DFT results

Calculations on Zn on Ag's site in Ag2SnTe2S (Cmc21) with the study of a defect (r2SCAN+rVV10, against HSE06's band edges) yield an E_f(defect) at EF = (EV + EC)/2 for the most favorable chemical potentials of 0.71 eV.

Calculations on a Ni dopant on a Cu site (NiCu) in HgCu2GeSeS3 (Cm, No. 8) with the study of a defect (r2SCAN, against HSE06's band edges) yield an E_f(defect) at EF = (EV + EC)/2 for the most favorable chemical potentials of 0.59 eV.

With the study of a defect (r2SCAN, against HSE06's band edges), we obtain for an interstitial Br atom (Br_{i}) in ilmenite-type zinc metagermanate (R-3, No. 148) an E_f(defect) at EF = (EV + EC)/2 for the most favorable chemical potentials of 7.28 eV and a ΔEf of the interstitial (EF at mid-gap, μ of the pure element) of 6.20 eV.

Calculations on an interstitial Mg atom (Mg_{i}) in S12A7 (I-4, No. 82) with the study of a defect (r2SCAN, against HSE06's band edges) yield an E_f(defect) at EF = (EV + EC)/2 for the most favorable chemical potentials of -0.23 eV and a ΔEf of the interstitial (EF at mid-gap, μ of the pure element) of -0.97 eV.

Calculations on an interstitial Li atom (Li_{i}) in lead disulfide (I4/mcm, No. 140) with the study of a defect (r2SCAN, against HSE06's band edges) yield an E_f(defect) at EF = (EV + EC)/2 for the most favorable chemical potentials of 1.31 eV and a ΔEf of the interstitial (EF at mid-gap, μ of the pure element) of -0.96 eV.

With the study of a defect (r2SCAN, against HSE06's band edges, with one trapped carrier's self-interaction removed), we obtain for a Sb dopant on a Se site (SbSe) in Bi3Se5O14F (P21, No. 4) an E_f(defect) at EF = (EV + EC)/2 for the most favorable chemical potentials of 0.97 eV.

With the study of a defect (r2SCAN, against HSE06's band edges), we obtain for interstitial F in Y2MoO6 (C2/c) an E_f(defect) at EF = (EV + EC)/2 for the most favorable chemical potentials of 1.47 eV and a ΔEf of the interstitial (EF at mid-gap, μ of the pure element) of -1.73 eV.

Calculations on a P dopant on a S site (PS) in ordered Mg0.75Cd0.25S (P-43m, No. 215) with the study of a defect (r2SCAN, against HSE06's band edges) yield an E_f(defect) at EF = (EV + EC)/2 for the most favorable chemical potentials of 1.95 eV.

With the study of a defect (r2SCAN+rVV10, against HSE06's band edges), we obtain for an interstitial N atom (N_{i}) in HoSeBr (Pmmn, No. 59) an E_f(defect) at EF = (EV + EC)/2 for the most favorable chemical potentials of 2.47 eV and a ΔEf of the interstitial (EF at mid-gap, μ of the pure element) of 1.44 eV.

With the study of a defect (r2SCAN, against HSE06's band edges), we obtain for a Mn dopant on a Si site (MnSi) in zinc orthosilicate-I an E_f(defect) at EF = (EV + EC)/2 for the most favorable chemical potentials of 1.73 eV.

With the study of a defect (r2SCAN, against HSE06's band edges), we obtain for interstitial Co in Cu2BeSnSe4 (I-4) an E_f(defect) at EF = (EV + EC)/2 for the most favorable chemical potentials of 1.82 eV and a ΔEf of the interstitial (EF at mid-gap, μ of the pure element) of 1.79 eV.

With the study of a defect (r2SCAN, against HSE06's band edges), we obtain for interstitial Ni in CdZnSi2P4 (I-4) an E_f(defect) at EF = (EV + EC)/2 for the most favorable chemical potentials of 1.48 eV and a ΔEf of the interstitial (EF at mid-gap, μ of the pure element) of 0.88 eV.

Calculations on Lu on Zr's site in ZrO2 (Pca21) with the study of a defect (r2SCAN, against HSE06's band edges, with one trapped carrier's self-interaction removed) yield an E_f(defect) at EF = (EV + EC)/2 for the most favorable chemical potentials of -0.20 eV and a formation energy of the defect on its preferred site (Fermi level at midgap, most favourable chemical potentials) of -0.20 eV.

With the study of a defect (r2SCAN, against HSE06's band edges), we obtain for interstitial Mg in BaZn2O3 (Immm) an E_f(defect) at EF = (EV + EC)/2 for the most favorable chemical potentials of 3.11 eV and a ΔEf of the interstitial (EF at mid-gap, μ of the pure element) of 0.40 eV.

With the study of a defect (r2SCAN, against HSE06's band edges), we obtain for an interstitial N atom (N_{i}) in keutschite (Cu2AgAsS4) an E_f(defect) at EF = (EV + EC)/2 for the most favorable chemical potentials of 3.53 eV and a ΔEf of the interstitial (EF at mid-gap, μ of the pure element) of 2.50 eV.

With the study of a defect (r2SCAN+rVV10, against HSE06's band edges), we obtain for Sn on Nb's site in NbSe2Cl2 (P-1) an E_f(defect) at EF = (EV + EC)/2 for the most favorable chemical potentials of 1.40 eV.

With the study of a defect (r2SCAN, against HSE06's band edges), we obtain for a Pr dopant on a Ti site (PrTi) in Ti3Zn2O8 (P63mc, No. 186) an E_f(defect) at EF = (EV + EC)/2 for the most favorable chemical potentials of 2.74 eV.

Calculations on an interstitial Cl atom (Cl_{i}) in ScLa3O6 (R-3, No. 148) with the study of a defect (r2SCAN, against HSE06's band edges) yield an E_f(defect) at EF = (EV + EC)/2 for the most favorable chemical potentials of 2.34 eV and an interstitial incorporation energy of chlorine from its elemental phase, with the Fermi level at the centre of the band gap of 0.46 eV.

With the study of a defect (r2SCAN, against HSE06's band edges), we obtain for an interstitial Be atom (Be_{i}) in MgBaO2 (P3121, No. 152) an E_f(defect) at EF = (EV + EC)/2 for the most favorable chemical potentials of 0.06 eV and a ΔEf of the interstitial (EF at mid-gap, μ of the pure element) of -0.78 eV.

With the study of a defect (r2SCAN, against HSE06's band edges), we obtain for an interstitial Cu atom (Cu_{i}) in alpha-strontium monoaluminate an E_f(defect) at EF = (EV + EC)/2 for the most favorable chemical potentials of 1.44 eV and an interstitial incorporation energy of copper from its elemental phase, with the Fermi level at the centre of the band gap of 1.44 eV.

Calculations on a Bi dopant on a Te site (BiTe) in chalcopyrite copper aluminum telluride with the study of a defect (r2SCAN, against HSE06's band edges) yield an E_f(defect) at EF = (EV + EC)/2 for the most favorable chemical potentials of 1.18 eV.

With the study of a defect (r2SCAN, against HSE06's band edges), we obtain for an interstitial Li atom (Li_{i}) in Ag3Ge5P6 (I-43m, No. 217) an E_f(defect) at EF = (EV + EC)/2 for the most favorable chemical potentials of 1.08 eV and a ΔEf of the interstitial (EF at mid-gap, μ of the pure element) of -0.10 eV.

Calculations on Zn substituting for B in tetragonal AgBSe₂ (I4̄2d) with the study of a defect (r2SCAN, against HSE06's band edges) yield an E_f(defect) at EF = (EV + EC)/2 for the most favorable chemical potentials of -0.42 eV.

Calculations on an I dopant on a Te site (ITe) in ThK2Te3 (C2/m, No. 12) with the study of a defect (r2SCAN, against HSE06's band edges, with one trapped carrier's self-interaction removed) yield an E_f(defect) at EF = (EV + EC)/2 for the most favorable chemical potentials of -0.07 eV.